First-principles data

* silicon vacancy near the interface of ZrO2/SiO2 on the (001) surface of Si, 7.2 Å from interface 1 into the Si, upper (001) Si face in contact with SiO2, 4×Si bonds at the site, E_F at Si valence-band top, chemical potential from Si: HSE06 (remark: one site in one model; the defect moves or rebonds away from this site; not checked against measurements) E_f (q = -1) 4.75 eV
* SiHI2 on the N(CH3)2-modified Mo3Si(110) slab (silicon termination, initial N(CH3)2 surface density 3.7 per nm²), in-plane cell area 1.35 nm²: rev-vdW-DF2 (remark: this method missed its lab check on clean surfaces; the layer rearranges into a higher form than its reference, and a lower one may exist; an adsorbed state may be short-lived; the search may have missed a lower arrangement of the layer) change in adsorption energy relative to the clean surface (positive = weaker binding) 0.76 eV